When the surface reaction between WF₆* and BH₂* giving WF₅* and BH₂F* on tungsten (110) is calculated with optB88-vdW//rev-vdW-DF2 (remark: this method puts whole depositions too far uphill; an adsorbed state has a lower form, perhaps behind a barrier), the energy of reaction with all species adsorbed separately is -1.64 eV.
When P21/c Hf₀.₅Zr₀.₅O₂ co-doped with 6.25% Y and 3.12% Ce on the cation sublattice, charge-compensated by vacancies on 1.56% of O sites (σ = 0, single SQS configuration, Zr₁₅Hf₁₄Y₂CeO₆₃) is calculated with r²SCAN+rVV10, the mean atomic charge of Y from Bader analysis is 2.24 e, the mean atomic charge of Hf from Bader analysis is 2.71 e, the mean atomic charge of Zr from Bader analysis is 2.68 e, the mean atomic charge of Ce from Bader analysis is 2.40 e and the mean atomic charge of O from Bader analysis is -1.35 e.
When the gas-phase reaction ZrMeCl3 → ZrCl3 + Me is calculated with r²SCAN-D4//PBE0-D3(BJ) (remark: not checked against measurements), the enthalpy of bond dissociation at 298 K is 279.6 kJ mol⁻¹.
We ran rev-vdW-DF2 on AcOH/Pd(111) (clean surface) (molecular adsorbate, areal density 0.95 nm⁻²) (remark: the same calculation in r2SCAN+rVV10 missed its lab check) and found that its ΔE_ads (negative means binding) is -0.69 eV.